First-principles data

crystal; system; theory; remark; ¹⁷O C_Q [MHz]
amorphous Ga-Zn oxide (Ga:Zn = 2:1); "O atom (bonded to 2 Ga and 1 Zn; 2.94 Å from the defect) at interstitial H (charge -1; as a hydroxyl; nearest metals Ga at 2.4 Å, Zn at 2.5 Å, Ga at 2.7 Å, Zn at 2.8 Å and Ga at 2.9 Å)"; HSE06 on r2SCAN geometries; "such values missed their lab check; a learned potential made the glass; metals trap two of the electrons; includes a lasting rearrangement of the glass"; 5.00